First-principles data

* La$_x$Y$_{1-x}$AgSb$_2$ (x = 0.5) (space group No. 129), random substitutional alloy: r²SCAN+rVV10 mean nearest neighbour distances (La–Ag) 3.58 Å, mean nearest neighbour distances (La–Sb) 3.31 Å, mean nearest neighbour distances (Y–Ag) 3.57 Å, mean nearest neighbour distances (Y–Sb) 3.25 Å
* CuB0.25Fe0.75S2 (space group I-42d, No. 122), configurationally random alloy: DFT (r2SCAN) mean nearest neighbour distances (B–S) 1.96 Å, mean nearest neighbour distances (Fe–S) 2.25 Å
* CoGa$_{1-x}$Zr$_x$ (x = 0.267) (space group No. 221), random substitutional alloy: DFT (r2SCAN) mean nearest neighbour distances (Co–Ga) 2.54 Å, mean nearest neighbour distances (Co–Zr) 2.62 Å
* ZnSn(As$_{1-x}$P$_x$)$_2$ (x = 0.104) (space group No. 122), random substitutional alloy: r²SCAN+rVV10 mean nearest neighbour distances (Zn–As) 2.45 Å, mean nearest neighbour distances (Zn–P) 2.37 Å, mean nearest neighbour distances (Sn–As) 2.61 Å, mean nearest neighbour distances (Sn–P) 2.54 Å
* MnCoSi$_{1-x}$Ge$_x$ (x = 0.25) (space group No. 62), random substitutional alloy: DFT (r2SCAN) mean nearest neighbour distances (Mn–Si) 2.56 Å, mean nearest neighbour distances (Mn–Ge) 2.59 Å, mean nearest neighbour distances (Co–Si) 2.25 Å, mean nearest neighbour distances (Co–Ge) 2.31 Å
* Ti$_2$In$_{0.5}$Ga$_{0.5}$N (space group No. 194), random substitutional alloy: DFT (r2SCAN) mean nearest neighbour distances (Ti–In) 2.89 Å, mean nearest neighbour distances (Ti–Ga) 2.86 Å, mean nearest neighbour distances (In–In) 3.07 Å, mean nearest neighbour distances (In–Ga) 3.03 Å, mean nearest neighbour distances (Ga–Ga) 2.99 Å
* Cu2CdGeTe0.4Se3.6 (space group I-42m), random alloy: r²SCAN+rVV10 mean nearest neighbour distances (Cu–Te) 2.53 Å, mean nearest neighbour distances (Cu–Se) 2.40 Å, mean nearest neighbour distances (Cd–Te) 2.79 Å, mean nearest neighbour distances (Cd–Se) 2.65 Å, mean nearest neighbour distances (Ge–Te) 2.58 Å, mean nearest neighbour distances (Ge–Se) 2.41 Å
* PtTeS (space group No. 164), random substitutional alloy: r²SCAN+rVV10 mean nearest neighbour distances (Pt–Te) 2.66 Å, mean nearest neighbour distances (Pt–S) 2.43 Å